Simulation summary

compound, space group, theory, remark, ΔEf [eV/atom]
V₂InN, P6₃/mmc, rev-vdW-DF2, -, -0.70
BaCaZnAs₂, Cmc2₁, r2SCAN, -, -1.20
Zr₂Ti₂CoIrSi₄, C222, BLYP, doubtful: it includes the strain energy of another functional's geometry, -0.53
ZrTi₅O₃, P31m, RPA@r²SCAN, -, -1.88
TaNbRuCu, P2/m, r2SCAN, -, -0.09
Cd₃Hg₂STe₄, R3m, PBEsol, -, -0.30
WHfNbO₆, P1, HSE06, doubtful, -2.28
lithiowodginite (LiTa₃O₈), -, LDA, doubtful: it includes the strain energy of another functional's geometry, -3.24